Relaxed structures from a DFT study of interstitial H near the interface of monoclinic ZrO2(001) on amorphous SiO2

They can include metastable forms and reference structures, such as a clean host or a free molecule. Learned potentials proposed many of the starting structures, and made any amorphous part.

A periodic cell (HO356Si78Zr100, net moment 1 μB), relaxed in HSE06:
535
Lattice="11.6852 11.6515 0 -11.4247 11.6515 0 0 0 26.6745" pbc="T T T"
O -0.945 1.848 0.149
O 0.546 4.127 0.093
O 2.893 8.716 0.125
O -3.532 8.912 0.128
O 8.021 8.906 0.122
O -8.06 11.429 0.111
O 3.491 11.43 0.103
O -0.817 13.505 0.149
O 0.679 15.781 0.093
O 3.026 20.37 0.129
O 1.181 6.816 0.229
O 1.321 18.466 0.242
O -5.182 15.843 0.357
O 6.367 15.844 0.356
O 0.597 9.392 0.529
O -8.618 13.96 0.544
O 2.936 13.961 0.542
O 0.729 21.042 0.535
O -1.822 5.358 0.561
O -1.692 17.01 0.559
Zr -5.793 11.499 0.688
Zr 5.761 11.497 0.681
O -3.906 11.937 0.654
O 7.648 11.934 0.654
O -6.084 7.098 0.821
O 5.463 7.094 0.827
Zr 3.541 6.834 1.019
Zr -1.466 9.087 1.006
Zr 3.681 18.487 1.016
Zr -1.336 20.736 1.007
Zr 0.811 2.259 1.276
Zr -3.718 4.524 1.286
Zr 0.939 13.913 1.276
Zr -3.583 16.174 1.289
Zr -2.224 12.452 1.44
Zr 9.33 12.451 1.44
Zr -6.635 14.876 1.431
Zr 4.916 14.877 1.429
Zr 0.141 5.646 1.618
Zr -9.114 10.193 1.587
Zr 2.439 10.196 1.58
Zr 0.273 17.297 1.623
Zr -4.682 8.059 1.7
Zr 6.87 8.056 1.695
O 3.678 4.931 1.8
O -10.205 11.982 1.821
O 1.347 11.984 1.816
O 3.808 16.589 1.805
O -5.63 9.824 1.918
O 5.922 9.822 1.909
O -3.031 14.366 1.859
O 8.523 14.367 1.853
O -0.818 7.425 2.048
O -0.685 19.077 2.052
O -1.354 10.795 2.434
O 10.202 10.795 2.436
O -5.915 13.128 2.396
O 5.64 13.132 2.394
O -3.754 6.226 2.497
O -3.624 17.877 2.496
O 0.917 3.827 2.583
O -8.24 8.456 2.612
O 3.314 8.461 2.605
O 1.047 15.478 2.585
O 8.701 8.738 2.748
O -0.627 1.765 2.788
O 1.749 6.335 2.819
O -2.853 8.738 2.752
O -7.652 11.056 2.823
O 3.903 11.06 2.813
O -0.499 13.417 2.786
O 1.871 17.981 2.839
O -5.055 15.698 2.876
O 6.499 15.701 2.875
O -1.133 5.176 3.267
O 1.261 9.834 3.295
O -3.225 12.222 3.32
O 8.332 12.225 3.319
O -7.861 14.531 3.265
O 3.694 14.535 3.263
O -1.009 16.825 3.265
O 1.392 21.481 3.301
O -5.616 7.657 3.53
O 5.942 7.661 3.529
Zr 2.658 4.663 3.737
Zr -11.196 11.666 3.704
Zr 0.358 11.668 3.7
Zr -4.208 13.974 3.744
Zr 7.345 13.974 3.74
Zr 2.79 16.315 3.745
Zr -1.972 7.042 3.754
Zr -6.665 9.44 3.79
Zr 4.89 9.443 3.781
Zr -1.842 18.694 3.755
Zr -2.809 10.402 4.126
Zr 8.748 10.401 4.125
Zr -7.415 12.727 4.058
Zr 4.14 12.728 4.053
Zr -0.602 3.397 4.197
Zr -5.177 5.752 4.209
Zr 1.794 8.019 4.155
Zr -0.475 15.05 4.198
Zr -5.046 17.404 4.206
Zr 1.926 19.669 4.166
O 2.091 12.453 4.447
O 4.374 5.434 4.512
O -4.828 10.113 4.506
O 6.727 10.121 4.495
O -9.462 12.445 4.456
O 4.506 17.084 4.523
O -2.614 3.067 4.553
O -0.223 7.624 4.603
O -2.484 14.715 4.559
O -0.091 19.267 4.611
O 1.312 3.68 5.141
O -0.931 10.664 5.075
O 10.627 10.661 5.078
O -5.523 12.995 5.071
O 6.031 12.998 5.066
O 1.44 15.335 5.143
O -3.275 5.994 5.159
O -7.886 8.335 5.198
O 3.666 8.337 5.187
O -3.147 17.646 5.157
O -0.291 1.484 5.389
O 2.1 6.127 5.428
O -2.501 8.453 5.421
O -7.113 10.811 5.394
O 4.44 10.816 5.382
O -0.163 13.138 5.385
O -4.743 15.462 5.438
O 6.811 15.464 5.436
O -2.371 20.105 5.415
O 2.238 17.779 5.453
O 1.377 9.061 5.945
O -7.8 13.731 5.937
O 3.754 13.735 5.935
O -0.973 4.432 5.999
O -3.203 11.415 5.958
O 8.356 11.413 5.959
O -0.843 16.088 6
O 1.509 20.714 5.952
O -5.544 6.664 6.093
O 6.006 6.662 6.086
Zr 1.616 1.754 6.338
Zr -5.207 11.05 6.346
Zr 6.349 11.052 6.338
Zr 1.744 13.41 6.332
Zr -2.999 4.092 6.398
Zr 3.964 6.416 6.408
Zr -0.602 8.69 6.392
Zr -2.872 15.746 6.408
Zr 4.1 18.063 6.427
Zr -0.473 20.339 6.394
Zr -1.443 12.083 6.742
Zr 10.117 12.078 6.746
Zr 5.489 14.431 6.749
Zr 0.787 5.112 6.818
Zr -3.787 7.41 6.834
Zr -8.416 9.74 6.785
Zr 3.136 9.75 6.774
Zr -6.061 14.426 6.75
Zr 0.913 16.762 6.826
Zr -3.663 19.062 6.831
O 6.792 9.205 7.14
O -9.377 11.546 7.091
O 2.169 11.554 7.073
O 4.422 4.579 7.176
O -4.758 9.204 7.157
O -2.365 13.918 7.191
O 9.192 13.916 7.183
O 4.55 16.233 7.19
O -0.143 6.911 7.27
O 0.001 18.568 7.286
O -0.6 10.38 7.673
O -5.176 12.721 7.698
O 6.382 12.725 7.691
O -0.463 22.027 7.678
O 1.654 3.399 7.751
O -2.92 5.713 7.821
O -7.524 8.037 7.808
O 4.024 8.043 7.789
O 1.79 15.05 7.754
O -2.793 17.37 7.818
O 0.126 1.297 8.007
O 2.486 5.968 8.038
O -6.708 10.602 7.984
O 4.843 10.607 7.969
O 0.247 12.953 7.998
O -4.33 15.303 8.049
O 7.228 15.306 8.041
O -2.105 8.258 8.095
O 2.617 17.614 8.085
O -1.975 19.909 8.082
O 2.02 9.41 8.53
O 2.151 21.033 8.545
O -2.546 11.74 8.555
O 9.022 11.744 8.558
O -7.125 14.103 8.57
O 4.442 14.113 8.576
O -0.311 4.755 8.675
O -4.839 7.092 8.734
O 6.706 7.097 8.726
O -0.186 16.398 8.665
Zr -10.444 11.214 8.933
Zr 1.106 11.218 8.922
Zr 8.115 13.548 8.948
Zr 3.369 4.258 9.001
Zr -5.833 8.882 8.995
Zr 5.72 8.893 8.992
Zr -3.448 13.552 8.958
Zr 3.484 15.897 9.022
Zr -1.23 6.574 9.127
Zr -1.109 18.22 9.125
Zr -6.685 12.267 9.328
Zr 4.875 12.263 9.318
Zr 0.174 2.935 9.427
Zr -2.105 9.939 9.385
Zr 9.455 9.926 9.387
Zr 0.288 14.578 9.42
Zr -4.39 5.252 9.481
Zr 2.531 7.64 9.463
Zr -4.276 16.92 9.505
Zr 2.639 19.278 9.491
O -8.686 11.898 9.722
O 2.864 11.92 9.694
O -4.091 9.595 9.792
O 7.466 9.612 9.771
O -1.821 2.449 9.931
O 0.524 7.206 9.937
O -1.706 14.091 9.939
O -6.288 16.551 9.911
O 5.284 16.581 9.92
O 0.669 18.813 9.97
O -0.227 10.224 10.232
O -0.092 21.883 10.236
O 2.059 3.221 10.337
O -4.794 12.501 10.302
O 6.77 12.519 10.288
O 2.155 14.862 10.348
O -7.115 7.807 10.433
O 4.438 7.875 10.409
O -2.392 17.063 10.447
O -2.531 5.425 10.474
O 0.49 0.997 10.614
O 2.822 5.777 10.59
O -6.356 10.301 10.571
O 5.212 10.336 10.558
O 0.611 12.64 10.609
O -4.021 14.957 10.589
O 7.552 14.968 10.574
O 3.001 17.285 10.681
O -1.776 7.947 10.824
O -1.645 19.611 10.787
O 2.114 8.905 11.148
O -7.068 13.29 11.122
O 4.488 13.29 11.104
O 2.249 20.567 11.15
O -2.517 11.039 11.188
O 9.04 11.038 11.188
O -0.182 3.887 11.336
O -0.088 15.552 11.305
Zr -2.235 3.643 11.633
O -4.803 6.196 11.59
Zr -9.08 12.861 11.596
Zr 2.477 12.856 11.575
Zr -2.138 15.306 11.645
O -4.655 17.78 11.564
Zr 4.696 5.888 11.695
Zr 0.128 8.32 11.746
Zr -4.433 10.541 11.661
Zr 7.124 10.535 11.658
Zr 4.874 17.618 11.679
Zr 6.312 13.876 11.823
Zr 0.235 19.958 11.767
Zr -7.687 9.536 11.937
Zr 3.886 9.522 11.914
Zr -0.717 11.622 11.888
Zr 10.838 11.622 11.883
Zr -5.244 13.873 11.85
Zr 1.702 4.671 11.966
Zr 1.697 16.274 12.075
O 3.044 11.212 12.348
Zr -3.088 7.105 12.432
O -3.949 8.829 12.448
O 7.572 8.815 12.41
O -8.501 11.227 12.394
Zr -2.976 18.723 12.444
O 5.171 15.525 12.546
O 1.438 6.906 12.63
O -6.356 15.48 12.649
O 1.603 18.58 12.611
O -0.469 9.902 12.735
O -0.335 21.564 12.741
O 2.554 2.882 12.935
O -4.181 12.33 12.938
O 7.375 12.339 12.925
O -1.725 13.271 12.897
O 9.828 13.291 12.889
O 2.701 14.56 12.899
O -7.545 7.778 13.05
O 3.984 7.783 13.05
O -6.05 10.574 13.143
O 5.492 10.6 13.132
O -3.73 14.727 13.095
O 7.812 14.741 13.079
O -2.087 4.919 13.187
O -10.743 12.264 13.227
O 0.82 12.264 13.223
O -1.994 16.62 13.152
O -0.86 18.759 13.239
O 3.263 5.454 13.344
O -0.971 7.092 13.281
O 3.438 17.099 13.315
Si 2.707 6.956 13.631
O 4.926 13.251 13.642
Si -7.406 14.698 13.622
Si 4.162 14.76 13.586
Si 2.857 18.587 13.626
O -6.652 13.195 13.686
Si -3.128 13.351 13.709
Si 8.418 13.366 13.695
O 0.605 16.476 13.683
O 0.495 4.803 13.835
Si -0.952 5.651 14.05
Si -0.753 17.271 13.984
O 1.581 9.877 14.322
Si -6.373 11.656 14.3
Si 5.176 11.704 14.269
O 1.72 21.511 14.317
O -3.27 18.656 14.439
O -3.346 6.968 14.454
Si -10.73 11.322 14.527
Si 0.816 11.34 14.535
H 0.73 4.277 14.605
O 2.272 7.455 15.114
O -7.605 11.074 15.13
O -0.69 11.066 15.12
O 10.882 11.06 15.135
O 3.918 11.168 15.089
O -7.549 15.163 15.124
O 4.076 15.204 15.092
O 2.43 19.097 15.107
O -3.231 13.328 15.334
O 8.326 13.343 15.321
O 6.265 11.898 15.434
O -5.275 11.864 15.454
O -1.029 5.364 15.645
Si 1.626 8.864 15.598
O -0.913 17.054 15.586
Si 1.748 20.488 15.589
O -2.479 9.145 15.669
O 9.063 9.159 15.672
O -9.9 11.997 15.768
O 1.621 12 15.796
Si -3.22 7.704 15.868
Si -3.095 19.359 15.865
O 0.21 20.35 16.046
O 0.096 8.731 16.085
Si -1.101 9.843 16.109
Si -0.969 21.477 16.106
Si 2.922 11.191 16.34
Si -4.536 13.015 16.294
Si 7.02 13.03 16.285
Si -8.635 11.157 16.351
O -4.673 7.901 16.523
O 6.881 7.897 16.535
O -5.451 14.356 16.507
O 6.126 14.379 16.519
Si -6.841 15.209 16.563
Si 4.734 15.232 16.551
O -9.08 9.631 16.724
O 2.521 9.649 16.706
O 4.739 5.128 16.89
O 4.886 16.8 16.892
O -2.272 18.565 17.044
O -2.413 6.907 17.06
Si -1.05 17.515 17.125
Si -1.197 5.866 17.185
O 3.628 14.589 17.527
O 0.183 6.566 17.642
O -1.236 10.427 17.591
O 10.353 10.398 17.598
O -8.013 11.921 17.617
O 3.553 11.942 17.608
O -7.935 14.574 17.558
O 0.329 18.213 17.609
O -6.898 7.722 17.721
O 4.646 7.712 17.708
O 7.349 12.392 17.732
O -4.212 12.398 17.753
Si -5.397 8.347 17.881
Si 6.144 8.348 17.879
Si 4.227 6.171 18.026
O -5.176 9.937 17.992
O 6.355 9.94 17.983
Si 4.366 17.831 18.034
O -1.432 4.699 18.318
O 2.645 6.069 18.266
O -1.295 16.353 18.272
O 2.787 17.729 18.28
Si -8.357 13.288 18.421
Si 3.208 13.313 18.405
O 1.638 13.314 18.75
O 1.495 1.645 18.754
Si -4.475 11.159 18.792
Si 7.074 11.157 18.774
Si 1.205 6.428 18.883
Si 1.33 18.078 18.863
Si -1.42 10.708 19.155
Si 10.133 10.696 19.155
O -4.84 7.721 19.281
O 6.688 7.731 19.289
O 5.011 5.697 19.352
O -3.022 10.803 19.438
O 8.528 10.79 19.414
O 5.158 17.349 19.354
O -0.629 12.062 19.524
O 10.91 12.061 19.527
O 1.277 7.802 19.705
O -7.44 13.346 19.729
O 4.131 13.373 19.711
O 1.388 19.452 19.691
Si -0.743 4.402 19.793
O 0.636 5.255 19.841
Si -0.623 16.059 19.751
O 0.757 16.908 19.821
Si 0.383 1.457 19.922
O 6.01 11.506 19.938
Si 0.52 13.125 19.909
O -0.728 9.516 20.014
O -5.548 11.491 19.953
O -0.259 14.521 20.044
O -0.608 21.17 20.038
O -0.381 2.863 20.068
Si -5.36 6.463 20.152
Si 6.177 6.465 20.151
O -4.119 5.478 20.405
O -4.009 17.129 20.396
O -9.73 10.194 20.524
O 1.826 10.208 20.516
Si 0.713 9.021 20.576
Si 0.837 20.661 20.58
Si -6.588 12.435 20.745
Si 4.971 12.453 20.728
O -1.71 4.837 21.015
O -1.595 16.489 20.974
O -10.239 12.624 21.265
O 1.318 12.642 21.257
Si -3.18 5.015 21.633
O -6.032 6.864 21.58
O 5.508 6.862 21.581
Si -9.337 11.31 21.646
Si 2.22 11.328 21.636
O -7.733 11.628 21.601
O 3.823 11.648 21.583
O -5.614 13.409 21.574
O 5.949 13.416 21.566
Si -3.056 16.665 21.612
O 0.549 8.587 22.131
O -6.163 15.902 22.097
O 5.399 15.906 22.097
O 0.682 20.221 22.136
O -3.655 15.25 22.202
O 7.905 15.252 22.216
Si -5.163 14.677 22.444
Si 6.394 14.679 22.445
Si 5.087 5.753 22.684
Si 5.222 17.409 22.682
O -3.068 17.845 22.749
O -3.198 6.198 22.764
O -9.803 10.682 23.088
O 1.757 10.697 23.079
O 3.598 5.878 23.234
O 3.731 17.533 23.229
Si 0.776 9.436 23.49
Si 0.903 21.071 23.494
O -5.484 5.914 23.958
O -0.645 9.937 24.046
O -5.349 14.143 23.969
O 6.202 14.139 23.967
O -5.35 17.562 23.954
O -0.519 21.574 24.048
Si -4.072 6.658 24.068
Si -3.938 18.307 24.056
O -4.319 8.231 24.321
O 7.238 8.229 24.312
O -1.198 12.37 24.442
O 10.366 12.36 24.44
O -0.204 3.004 24.52
O 1.733 4.708 24.459
O -0.074 14.661 24.52
O 1.868 16.36 24.459
O -3.156 10.483 24.569
O 8.399 10.482 24.567
Si 3.245 5.202 24.672
O 1.36 8.502 24.673
O -7.868 13.111 24.681
O 3.682 13.115 24.678
Si 3.379 16.857 24.668
O 1.488 20.141 24.68
O -0.74 5.53 24.852
Si -1.637 10.87 24.892
Si 9.919 10.862 24.892
O -0.601 17.188 24.853
Si -6.59 14.106 24.985
Si 4.962 14.107 24.983
O -7.244 15.573 25.031
O 4.314 15.576 25.028
Si 0.35 4.387 25.159
Si 0.485 16.042 25.16
Si -0.347 1.625 25.306
Si -0.221 13.283 25.305
O -3.308 6.079 25.376
Si -4.167 9.483 25.36
Si 7.388 9.479 25.355
O -3.171 17.731 25.364
O 3.464 6.234 25.839
O -5.497 10.282 25.782
O 6.058 10.279 25.777
O -10.271 12.731 25.753
O 1.279 12.734 25.751
O 3.599 17.889 25.836
Si -1.77 6.258 25.861
Si -1.637 17.91 25.859
O -1.327 7.77 26.096
Si -8.637 12.759 26.069
Si 2.913 12.761 26.066
O -1.192 19.42 26.101
Si 1.395 8.299 26.274
Si 1.528 19.949 26.281
O -6.158 13.512 26.447
O 5.394 13.511 26.444
O 10.056 10.848 26.51
O -1.498 10.852 26.51
